Q: What does BEEF-vdW, on RPBE's structures give for the (112̄3) face of SnZn₈Au₆ [R3̄]?
A: The BEEF-vdW adsorption energy of OH is 0.18 eV, the E_ads(Cl) from BEEF-vdW is -0.79 eV and the ΔE_Cl* − ΔE_OH* (BEEF-vdW) is -0.97 eV.